DFT results

| formula | case | method | remark | reacting Hf-Cl distance at the transition state [Å] | reacting Hf-W distance at the transition state [Å] | reacting Cl-W distance at the transition state [Å] |
|---|---|---|---|---|---|---|
| bare W(110) | reaction HfCl4 → HfCl3* + Cl* at a full inhibitor layer of hexanethiol (bound by HexSH → C6H13S* + ½ H2; 6.1 per nm²), 1.48 nm² cell | r2SCAN+rVV10 | the inhibitors move aside, over an unknown barrier | 3.42 | 3.51 | 2.45 |